| Compound | System | Method | Remark | ²H quadrupole coupling constant C_Q [MHz] | Electric field gradient asymmetry parameter |
|---|---|---|---|---|---|
| amorphous mixed oxide of indium, gallium and zinc in the atomic proportions 10:1:1 | H atom (neighbours In at 1.84 Å (which has 4 O), In at 1.90 Å (5 O); nearest O at 2.52 and 2.56 Å) at interstitial H (charge -1; as H on metal; nearest metals In at 1.8 Å, In at 1.9 Å, Ga at 3.1 Å, Ga at 3.3 Å and In at 3.3 Å) | LAK on r2SCAN geometries | such values missed their lab check, which had only other elements; a learned potential made the glass; usually not the lowest form at this charge; includes a lasting rearrangement of the glass | 0.078 | 0.09 |
| amorphous InGaZnO4 (cooled at 3 K/ps) | H atom (neighbours In at 1.82 Å (which has 4 O); nearest O at 2.57 and 2.75 Å) at interstitial H (charge -1; as H on metal; nearest metals In at 1.8 Å, Ga at 2.7 Å, Zn at 2.9 Å, Ga at 2.9 Å and In at 2.9 Å) | HSE06 on r2SCAN geometries | such values missed their lab check, which had only other elements; a learned potential made the glass; usually not the lowest form at this charge; includes a lasting rearrangement of the glass | 0.045 | 0.15 |
| a-InZnO (In:Zn = 1:3) | H atom (of a hydroxyl; nearest O at 0.985 and 1.86 Å; its O has Zn at 2.05 Å (which has 4 O), Zn at 2.06 Å (4 O), Zn at 2.08 Å (5 O)) at interstitial H (charge +1; as a hydroxyl; nearest metals Zn at 2.5 Å, Zn at 2.5 Å, Zn at 2.6 Å, Zn at 2.6 Å and Zn at 2.6 Å) | r2SCAN | such values missed their lab check, which had only other elements; a learned potential made the glass; includes a lasting rearrangement of the glass | 0.235 | 0.07 |
| amorphous In-Ga-Zn oxide (In:Ga:Zn = 1:1:2) | H atom (neighbours In at 1.72 Å (which has 4 O); nearest O at 2.52 and 2.66 Å) at an O vacancy holding one H (charge +1; as H on metal; the missing O was bonded to 2 In and 2 Zn; nearest metals In at 1.9 Å, Zn at 2.5 Å, In at 2.6 Å, Zn at 3.0 Å and Zn at 3.4 Å) | HSE06 on r2SCAN geometries | such values missed their lab check, which had only other elements; a learned potential made the glass | 0.060 | 0.07 |
| a-InGaO (In:Ga = 1:1) | H atom (neighbours Ga at 1.63 Å (which has 3 O), Ga at 1.91 Å (4 O); nearest O at 2.45 and 2.70 Å) at an O vacancy holding two H (charge 0; as two H on metals; the missing O was bonded to 1 In and 2 Ga; nearest metals Ga at 1.9 Å, Ga at 2.0 Å, In at 2.2 Å, In at 3.2 Å and Ga at 3.2 Å) | LAK on r2SCAN geometries | such values missed their lab check, which had only other elements; a learned potential made the glass | 0.082 | 0.09 |
| amorphous In-Ga-Zn oxide (In:Ga:Zn = 2:1:1) | H atom (neighbours Zn at 1.64 Å (which has 3 O), In at 1.98 Å (6 O), In at 2.44 Å (6 O); nearest O at 2.54 and 2.61 Å) at interstitial H (charge -1; as H on metal; nearest metals Zn at 1.6 Å, In at 2.0 Å, In at 2.4 Å, Zn at 2.8 Å and Ga at 3.7 Å) | HSE06 on r2SCAN geometries | such values missed their lab check, which had only other elements; a learned potential made the glass; usually not the lowest form at this charge; includes a lasting rearrangement of the glass | 0.064 | 0.41 |
| a-GaZnO (Ga:Zn = 5:1) | H atom (neighbours Ga at 1.55 Å (which has 3 O), Zn at 1.98 Å (3 O); nearest O at 2.44 and 2.56 Å; H at 2.29 Å) at an O vacancy holding two H (charge 0; as two H on metals; the missing O was bonded to 2 Ga and 2 Zn; nearest metals Zn at 1.8 Å, Ga at 2.0 Å, Ga at 2.1 Å, Zn at 2.3 Å and Ga at 3.3 Å) | HSE06 on r2SCAN geometries | such values missed their lab check, which had only other elements; a learned potential made the glass | 0.089 | 0.07 |
| amorphous mixed oxide of indium, gallium and zinc in the atomic proportions 1:2:1 | H atom (neighbours Zn at 1.68 Å (which has 3 O), In at 1.98 Å (5 O); nearest O at 2.44 and 2.72 Å) at interstitial H (charge -1; as H on metal; nearest metals Zn at 1.7 Å, In at 2.0 Å, In at 2.6 Å, Zn at 3.0 Å and Ga at 3.1 Å) | HSE06 on r2SCAN geometries | such values missed their lab check, which had only other elements; a learned potential made the glass; usually not the lowest form at this charge | 0.046 | 0.62 |
| a-InZnO (In:Zn = 1:1) | H atom (of a hydroxyl; nearest O at 0.997 and 1.60 Å; its O has Zn at 2.01 Å (which has 4 O), In at 2.15 Å (5 O), In at 2.23 Å (7 O)) at interstitial H (charge -1; as a hydroxyl; nearest metals Zn at 2.4 Å, Zn at 2.5 Å, In at 2.5 Å, In at 2.6 Å and In at 2.7 Å) | r2SCAN | such values missed their lab check, which had only other elements; a learned potential made the glass; it may ionize in a larger cell; metals trap two of the electrons, and in HSE06 such forms are almost never as stable as charge +1; includes a lasting rearrangement of the glass | 0.190 | 0.04 |
| a-GaZnO (Ga:Zn = 1:5) | H atom (neighbours Zn at 1.66 Å (which has 3 O), Zn at 1.72 Å (2 O), Zn at 2.11 Å (3 O); nearest O at 2.70 and 2.81 Å) at an O vacancy holding two H (charge 0; as two H on metals; the missing O was bonded to 4 Zn; nearest metals Zn at 1.7 Å, Zn at 1.8 Å, Zn at 2.8 Å, Zn at 2.9 Å and Zn at 3.7 Å) | r2SCAN | such values missed their lab check, which had only other elements; a learned potential made the glass | 0.062 | 0.27 |
| amorphous In-Ga oxide (In:Ga = 2:1) | H atom (of a hydroxyl; nearest O at 1.012 and 1.49 Å; its O has Ga at 1.94 Å (which has 5 O), In at 2.33 Å (6 O), In at 2.62 Å (4 O)) at interstitial H (charge -1; as a hydroxyl; nearest metals Ga at 2.4 Å, In at 2.5 Å, Ga at 2.6 Å, In at 2.6 Å and In at 2.7 Å) | HSE06 on r2SCAN geometries | such values missed their lab check, which had only other elements; a learned potential made the glass; metals trap two of the electrons, and in HSE06 such forms are almost never as stable as charge +1 | 0.157 | 0.13 |
| amorphous mixed oxide of indium, gallium and zinc in the atomic proportions 2:1:3 | H atom (neighbours Zn at 1.77 Å (which has 4 O), In at 1.95 Å (5 O), In at 2.29 Å (5 O); nearest O at 2.77 and 2.81 Å) at an O vacancy holding one H (charge +1; as H on metal; the missing O was bonded to 2 In and 1 Zn; nearest metals Zn at 1.8 Å, In at 2.0 Å, In at 2.3 Å, In at 3.3 Å and Zn at 3.5 Å) | HSE06 on r2SCAN geometries | such values missed their lab check, which had only other elements; a learned potential made the glass | -0.037 | 0.74 |
| a-GaZnO (Ga:Zn = 1:2) | H atom (neighbours Ga at 1.63 Å (which has 4 O), Zn at 1.80 Å (5 O); nearest O at 2.31 and 2.44 Å) at interstitial H (charge -1; as H on metal; nearest metals Ga at 1.6 Å, Zn at 1.8 Å, Zn at 2.8 Å, Ga at 2.9 Å and Ga at 2.9 Å) | HSE06 on r2SCAN geometries | such values missed their lab check, which had only other elements; a learned potential made the glass; usually not the lowest form at this charge | 0.060 | 0.52 |
| amorphous In-Zn oxide (In:Zn = 5:1) | H atom (of a hydroxyl; nearest O at 0.965 and 2.66 Å; its O has Zn at 2.04 Å (which has 4 O), In at 2.20 Å (6 O), Zn at 2.25 Å (4 O)) at interstitial H (charge +1; as a hydroxyl; nearest metals Zn at 2.6 Å, In at 2.7 Å, Zn at 2.8 Å, In at 2.9 Å and In at 3.2 Å) | HSE06 on r2SCAN geometries | such values missed their lab check, which had only other elements; a learned potential made the glass | 0.309 | 0.04 |
| amorphous In-Ga-Zn oxide (In:Ga:Zn = 3:1:2) | H atom (of a hydroxyl; nearest O at 0.987 and 1.75 Å; its O has Zn at 2.01 Å (which has 4 O), Ga at 2.04 Å (5 O), Zn at 2.23 Å (5 O)) at interstitial H (charge +1; as a hydroxyl; nearest metals In at 2.5 Å, Zn at 2.5 Å, Zn at 2.5 Å, Ga at 2.7 Å and Ga at 3.0 Å) | LAK on r2SCAN geometries | such values missed their lab check, which had only other elements; a learned potential made the glass | 0.223 | 0.10 |
| a-InGaO (In:Ga = 3:1) | H atom (neighbours In at 1.80 Å (which has 4 O), In at 2.00 Å (6 O); nearest O at 2.35 and 2.35 Å) at interstitial H (charge -1; as H on metal; nearest metals In at 1.8 Å, In at 2.0 Å, Ga at 2.8 Å, In at 3.0 Å and Ga at 3.1 Å) | LAK on r2SCAN geometries | such values missed their lab check, which had only other elements; a learned potential made the glass; usually not the lowest form at this charge | 0.078 | 0.04 |
| amorphous mixed oxide of indium, gallium and zinc in the atomic proportions 1:3:2 | H atom (neighbours Ga at 1.55 Å (which has 4 O); nearest O at 2.33 and 2.43 Å) at interstitial H (charge -1; as H on metal; nearest metals Ga at 1.5 Å, Zn at 2.6 Å, Ga at 3.0 Å, Ga at 3.0 Å and Ga at 3.1 Å) | LAK on r2SCAN geometries | such values missed their lab check, which had only other elements; a learned potential made the glass; usually not the lowest form at this charge | 0.080 | 0.07 |
| amorphous mixed oxide of indium, gallium and zinc in the atomic proportions 2:2:1 | H atom (of a hydroxyl; nearest O at 0.986 and 1.70 Å; its O has Zn at 1.99 Å (which has 4 O), In at 2.15 Å (6 O)) at interstitial H (charge +1; as a hydroxyl; nearest metals Zn at 2.3 Å, Zn at 2.5 Å, In at 2.7 Å, Ga at 2.9 Å and Ga at 3.0 Å) | HSE06 on r2SCAN geometries | such values missed their lab check, which had only other elements; a learned potential made the glass; includes a lasting rearrangement of the glass | 0.227 | 0.01 |
| amorphous mixed oxide of indium, gallium and zinc in the atomic proportions 5:1:6 | H atom (of a hydroxyl; nearest O at 0.972 and 2.39 Å; its O has Zn at 2.12 Å (which has 4 O), Zn at 2.18 Å (4 O), In at 2.22 Å (5 O)) at interstitial H (charge +1; as a hydroxyl; nearest metals Zn at 2.5 Å, Zn at 2.6 Å, In at 2.7 Å, In at 3.0 Å and Zn at 3.3 Å) | HSE06 on r2SCAN geometries | such values missed their lab check, which had only other elements; a learned potential made the glass | 0.288 | 0.01 |
| amorphous mixed oxide of indium, gallium and zinc in the atomic proportions 2:1:2 | H atom (neighbours Zn at 1.63 Å (which has 3 O), Ga at 1.78 Å (5 O); nearest O at 2.55 and 2.57 Å) at interstitial H (charge -1; as H on metal; nearest metals Zn at 1.6 Å, Ga at 1.8 Å, In at 3.0 Å, Zn at 3.5 Å and In at 3.5 Å) | r2SCAN | such values missed their lab check, which had only other elements; a learned potential made the glass; usually not the lowest form at this charge; includes a lasting rearrangement of the glass | 0.073 | 0.22 |
| amorphous-phase In2O3 | H atom (neighbours In at 1.98 Å (which has 5 O), In at 2.18 Å (5 O); nearest O at 2.75 and 2.85 Å) at an O vacancy holding one H (charge +1; as H on metal; the missing O was bonded to 3 In; nearest metals In at 2.0 Å, In at 2.2 Å, In at 2.5 Å, In at 3.2 Å and In at 3.7 Å) | HSE06 on r2SCAN geometries | such values missed their lab check, which had only other elements; a learned potential made the glass | 0.027 | 0.85 |
| amorphous mixed oxide of indium, gallium and zinc in the atomic proportions 5:1:3 | H atom (neighbours In at 1.89 Å (which has 4 O), In at 2.06 Å (5 O); nearest O at 2.80 and 2.85 Å) at an O vacancy holding one H (charge +1; as H on metal; the missing O was bonded to 2 In and 1 Zn; nearest metals In at 2.1 Å, In at 2.1 Å, Zn at 2.2 Å, In at 3.2 Å and Zn at 3.2 Å) | LAK on r2SCAN geometries | such values missed their lab check, which had only other elements; a learned potential made the glass | 0.050 | 0.26 |
| amorphous In-Ga-Zn oxide (In:Ga:Zn = 4:1:1) | H atom (neighbours In at 1.80 Å (which has 4 O), In at 2.03 Å (4 O); nearest O at 2.66 and 2.68 Å) at an O vacancy holding one H (charge +1; as H on metal; the missing O was bonded to 4 In; nearest metals In at 2.0 Å, In at 2.1 Å, In at 2.2 Å, In at 2.8 Å and In at 3.7 Å) | r2SCAN | such values missed their lab check, which had only other elements; a learned potential made the glass | 0.051 | 0.38 |
| amorphous mixed oxide of indium, gallium and zinc in the atomic proportions 3:1:1 | H atom (of a hydroxyl; nearest O at 0.974 and 2.00 Å; its O has Ga at 1.90 Å (which has 4 O), Zn at 2.00 Å (4 O)) at interstitial H (charge -1; as a hydroxyl; nearest metals Ga at 2.4 Å, Zn at 2.7 Å, Ga at 2.8 Å, Zn at 2.8 Å and Zn at 3.0 Å) | LAK on r2SCAN geometries | such values missed their lab check, which had only other elements; a learned potential made the glass; it may ionize in a larger cell; metals trap two of the electrons, and in HSE06 such forms are almost never as stable as charge +1; includes a lasting rearrangement of the glass | 0.270 | 0.05 |
| amorphous mixed oxide of indium, gallium and zinc in the atomic proportions 1:3:6 | H atom (of a hydroxyl; nearest O at 0.988 and 1.82 Å; its O has Ga at 1.89 Å (which has 3 O), Ga at 1.95 Å (4 O)) at an O vacancy holding two H (charge +2; as one H on metal and a hydroxyl; the missing O was bonded to 1 Ga and 3 Zn; nearest metals Ga at 1.7 Å, Zn at 2.0 Å, Zn at 2.1 Å, Zn at 2.4 Å and Ga at 3.3 Å) | LAK on r2SCAN geometries | such values missed their lab check, which had only other elements; a learned potential made the glass; includes a lasting rearrangement of the glass | 0.227 | 0.11 |
| a-InZnO (In:Zn = 2:1) | H atom (of a hydroxyl; nearest O at 0.974 and 2.18 Å; its O has In at 2.22 Å (which has 6 O), In at 2.24 Å (6 O), In at 2.65 Å (6 O)) at interstitial H (charge -1; as a hydroxyl; nearest metals Zn at 2.6 Å, In at 2.7 Å, In at 2.8 Å, Zn at 2.9 Å and In at 3.1 Å) | r2SCAN | such values missed their lab check, which had only other elements; a learned potential made the glass; it may ionize in a larger cell; metals trap two of the electrons, and in HSE06 such forms are almost never as stable as charge +1 | 0.270 | 0.02 |
| a-InZnO (In:Zn = 1:2) | H atom (neighbours Zn at 1.69 Å (which has 3 O), In at 1.87 Å (4 O); nearest O at 2.77 and 2.78 Å) at an O vacancy holding two H (charge +2; as one H on metal and a hydroxyl; the missing O was bonded to 2 In and 2 Zn; nearest metals Zn at 2.0 Å, In at 2.1 Å, In at 2.6 Å, Zn at 3.0 Å and Zn at 3.0 Å) | LAK on r2SCAN geometries | such values missed their lab check, which had only other elements; a learned potential made the glass | 0.060 | 0.36 |
| a-InZnO (In:Zn = 1:5) | H atom (neighbours Zn at 1.66 Å (which has 3 O), Zn at 1.73 Å (3 O); nearest O at 2.65 and 2.75 Å) at an O vacancy holding one H (charge -1; as H on metal; the missing O was bonded to 1 In and 3 Zn; nearest metals Zn at 1.8 Å, Zn at 2.2 Å, In at 2.3 Å, Zn at 2.5 Å and Zn at 3.1 Å) | HSE06 on r2SCAN geometries | such values missed their lab check, which had only other elements; a learned potential made the glass; it may ionize in a larger cell; metals trap two of the electrons, and in HSE06 such forms are almost never as stable as charge +1 | 0.071 | 0.20 |
| amorphous In-Ga oxide (In:Ga = 1:5) | H atom (of a hydroxyl; nearest O at 0.973 and 2.01 Å; its O has Ga at 1.98 Å (which has 5 O), Ga at 2.24 Å (5 O), In at 2.27 Å (6 O)) at interstitial H (charge -1; as a hydroxyl; nearest metals Ga at 2.5 Å, In at 2.5 Å, Ga at 2.5 Å, Ga at 2.8 Å and In at 2.9 Å) | HSE06 on r2SCAN geometries | such values missed their lab check, which had only other elements; a learned potential made the glass; metals trap two of the electrons, and in HSE06 such forms are almost never as stable as charge +1 | 0.268 | 0.04 |
| amorphous-phase Ga2O3 | H atom (of a hydroxyl; nearest O at 1.002 and 1.64 Å; its O has Ga at 1.87 Å (which has 4 O), Ga at 1.95 Å (5 O)) at interstitial H (charge +1; as a hydroxyl; nearest metals Ga at 2.4 Å, Ga at 2.4 Å, Ga at 2.7 Å, Ga at 2.7 Å and Ga at 2.7 Å) | r2SCAN | such values missed their lab check, which had only other elements; a learned potential made the glass | 0.184 | 0.08 |